Simulation summary

beryllium at the coincidence interface joining Cu(111) to bcc Ta(110), one solute atom per 0.78 nm², with Ta strained 3.1% and -2.7% to fit a 14:10 surface-cell match at 10.2° rotation by DFT-r2SCAN (remark: not checked against measurements; an idealized interface, with no sites tried inside the Ta; the conductor would break within itself first) => ΔE_seg at the Ta fracture surface, referenced to the substitutional solute in bulk Cu (< 0 favors segregation) 0.60 eV
Pt at the coincidence interface of Cu(111) with Ta-terminated trigonal Ta2N(0001), one solute atom per 0.72 nm², matched at 13:9 surface cells, rotated by 13.9°, Ta2N strained by -1.2% and -1.2% by DFT-r2SCAN (remark: not checked against measurements; an idealized interface, with no sites tried inside the Ta2N; the conductor would break within itself first) => solute segregation energy to the free Cu fracture surface relative to a substitutional site in bulk Cu (negative if bound) -0.17 eV
Hf solute atom at the Σ3 (112) symmetric tilt grain boundary about [1-10] in fcc Cu, areal solute density 1/0.63 nm⁻² by DFT-r2SCAN (remark: not checked against measurements) => energy change on moving the solute from a substitutional site in bulk Cu to its most stable site on either fracture surface -0.24 eV
Zn segregated to the coincidence interface between Cu(111) and Al-terminated wurtzite AlN(0001), one impurity atom per 0.72 nm², near-coincidence match of 13:9 surface cells, in-plane rotation 13.9°, misfit accommodated by straining AlN -2.2% and -2.2% by DFT-r2SCAN (remark: not checked against measurements; an idealized interface, with no sites tried inside the AlN; the conductor would break within itself first) => solute segregation energy to the free Cu fracture surface relative to a substitutional site in bulk Cu (negative if bound) -0.24 eV
Zr at the Cu(111)/h-BN interface (coherent, 2 BN layers), one impurity atom per 0.66 nm², near-coincidence match of 1:1 surface cells, in-plane rotation 0°, misfit accommodated by straining BN 0.7% and 0.7% by r²SCAN+rVV10 (remark: not checked against measurements; an idealized interface, with no sites tried inside the BN; includes a transfer of charge that parted faces wouldn't have) => free-surface segregation energy of a substitutional solute in bulk copper, segregated to the BN fracture surface (negative if bound) 4.29 eV
Au at the Cu(111)/β-Si3N4(0001) coincidence interface, one impurity atom per 0.50 nm², near-coincidence match of 9:1 surface cells, in-plane rotation 0°, misfit accommodated by straining Si3N4 -0.3% and -0.3% by DFT-r2SCAN (remark: not checked against measurements; an idealized interface, with no sites tried inside the Si3N4; the fracture surfaces are metastable; may not be fully relaxed; the conductor would break within itself first; includes a transfer of charge that parted faces wouldn't have) => free-surface segregation energy of a substitutional solute in bulk copper, segregated to the Si3N4 fracture surface (negative if bound) 0.66 eV
interfacial P at coincident Cu(111)/Ti(0001), one solute atom per 0.66 nm², with Ti strained -0.6% and -0.6% to fit a 4:3 surface-cell match at 30° rotation by DFT-r2SCAN (remark: not checked against measurements; an idealized interface, with no sites tried inside the Ti; the conductor would break within itself first) => ΔE_seg at the Ti fracture surface, referenced to the substitutional solute in bulk Cu (< 0 favors segregation) -2.23 eV